Calculated properties

- Sc2GaN3 (C2/c), on the lattice of Sc2InN3: evGW0@r2SCAN theoretical band gap 2.07 eV
- orthorhombic strontium scandate (Ama2, orthorhombic), (010) plane strained biaxially by +0.5%: DFT-PBEsol (remark: without LO-TO splitting) highest zone-center phonon frequency 725 cm-1
- rhombohedral In2Pd (R-3m, rhombohedral): DFT-r2SCAN (remark: doubtful: the cell is unstable against strain in DFT) elastic constant C11 66.56 GPa, elastic constant C12 60.24 GPa, elastic constant C13 62.94 GPa, elastic constant C33 129.9 GPa, elastic constant C44 -20.23 GPa
- tetragonal Cu2MgRh (I4/mmm, tetragonal): MACE-MPA-0 (machine-learned potential) (remark: doubtful: it relaxed to a cell whose proportions differ from the given one's by over 8%) volume 13.8 Å³/atom
- Co4AlIn2Ge (Pmmm): r2SCAN+rVV10 net magnetic moment 0.34 μB/atom
- cubic Ba2NbO6Sn (Fm-3m, cubic): DFT-PBEsol density of states within about 0.4 eV of the Fermi level 0.214 states/eV per atom, shear modulus (Hill average) 64.42 GPa, Young's modulus (Hill average) 167.2 GPa, highest zone-centre vibration of the computed cell 721.5 cm⁻¹, Poisson's ratio (Hill average) 0.298, longitudinal speed of sound in a polycrystal 5.844 km/s
- TlIn4I2Br3 (Imm2): DFT-HSE06 (remark: doubtful) mean electron effective mass 0.30 m_e
- Co3Si (P63/mmc), -2.4% uniaxial strain along [0001]: DFT-r2SCAN theoretical band gap 0.00 eV; vs experiment: unstrained Co3Si (phase not stated): band gap = 0 eV (metallic, no gap)